First-principles data

At the rev-vdW-DF2 level, the bond scission of adsorbed HCHO that gives HCO* and H* on tungsten (110) (remark: this method missed its lab check) shows a forward activation barrier from the adsorbed reactant of 0.33 eV and a saddle-point energy with respect to the gaseous reactant of -2.14 eV.

At the PBE0-D3(BJ)//ωB97X-D3(BJ) level, the B(AsH3)⁺ + Cl + 2e⁻ channel in electron ionization of gaseous BCl(AsH3) (remark: not checked against measurements; the neutral has a lower form) shows a thermochemical onset at 0 K of 11.80 eV.

According to B2GP-PLYP-D3(BJ)//ωB97X-D3(BJ), the gas-phase ion-pair formation e⁻ + W(O)Me → WO⁺ + CH3⁻ + e⁻ (remark: not checked against measurements) has a thermochemical onset at 0 K of 10.56 eV.

At the ωB97M-V//ωB97X-D3(BJ) level, the electron-induced loss of a singly charged iodine cation from gas-phase SnCl2I leaving neutral SnCl2 and 2 free electrons (remark: not checked against measurements) shows a thermochemical onset at 0 K of 11.01 eV.

At the r2SCAN+rVV10 level, the reaction aniline → NHPh* + H* (by N-H scission) on OH-terminated wz-CoO(0001), 5.7 bridge-bonded OH per nm², a model for cobalt's native oxide (1.40 nm² cell) (remark: not checked against measurements) shows an energy of the adsorbed products relative to the separated reactants of -0.96 eV.

According to HISS, a Ge vacancy near the interface of SiO2 on relaxed Si0.75Ge0.25(001) (7.9 Å into the Si0.75Ge0.25 from interface 1, at a site bonded to 1 Ge + 3 Si) (remark: one site in one model; one charge is only metastable; not converged with the cell's size; the same calculation in HSE06 missed its lab check) has an energy of the -2/-3 transition level relative to the valence-band edge of Si0.75Ge0.25 of 1.64 eV.

At the ωB97M-V without VV10//ωB97X-D3(BJ) level, gaseous GaCpMe2 (name: (cyclopentadienyl)dimethylgallium) shows a permanent dipole moment (PDM) of 1.01 D.

At the ωB97M-V//ωB97X-D3(BJ) level, dissociative electron capture by gaseous SF3 to give SF2⁻ and atomic fluorine (remark: not checked against measurements) shows a thermochemical onset at 0 K of 1.02 eV.